DFT results

Within DFT (r2SCAN), Rh₄YB [P6/mmm, hexagonal] is found to have a computed energy band gap of 0.0 eV.
Within hybrid DFT (HSE06), Sn₂Pr₂O₇ pyrochlore (remark: 4f levels left out) is found to have a computed energy band gap of 4.4 eV.